According to HSE, a (0001) film of Ti3W4 (about 13 Å thick ({111} on the underlying cubic axes)) has a near-Fermi-level density of states (DOS, window half-width ≈ 0.2 eV) of 0.459 states/eV per atom.
At the r²SCAN level, a (110) slab of CoNi$_2$Zn (P4/mmm) (5.3 Å thick layer) shows a near-Fermi-level density of states (DOS, window half-width ≈ 0.2 eV) of 0.791 states/eV per atom, a spin polarization near the Fermi level of -63.60 % and a maximum site-projected spin moment of 2.136 μB.
According to GGA-PBEsol, a (001) slab of Au$_2$Cu$_2$PdZn$_2$ (C2/m) (18.8 Å thick layer) has a near-Fermi-level density of states (DOS, window half-width ≈ 0.2 eV) of 0.288 states/eV per atom.
At the HSE level, the (101) surface of Sc2Rh4Pt2B (I4/mmm) (9.2 Å film) shows a near-Fermi-level density of states (DOS, window half-width ≈ 0.2 eV) of 0.621 states/eV per atom.
At the DFT-LDA level, a (110) slab of BiIn$_2$Te (Cmcm) (9.1 Å thick layer) shows a near-Fermi-level density of states (DOS, window half-width ≈ 0.2 eV) of 0.333 states/eV per atom.
According to GGA-PBEsol, a (110)-oriented film of Ru$_2$SiW (thickness t ≈ 8 Å (ordered-cell indices), Fe substitution at the outermost Ru sites) has a near-Fermi-level density of states (DOS, window half-width ≈ 0.2 eV) of 0.898 states/eV per atom, a spin polarization near the Fermi level of -40.07 % and a maximum site-projected spin moment of 1.608 μB.
At the GGA-PBEsol level, a (010) slab of MoPRh (Pnma) (5.8 Å thick layer) shows a near-Fermi-level density of states (DOS, window half-width ≈ 0.2 eV) of 0.762 states/eV per atom.
At the optB88-vdW level, a (110) slab of C$_4$HfNZr$_4$ (I4/mmm) (9.3 Å thick layer) shows a near-Fermi-level density of states (DOS, window half-width ≈ 0.2 eV) of 0.170 states/eV per atom.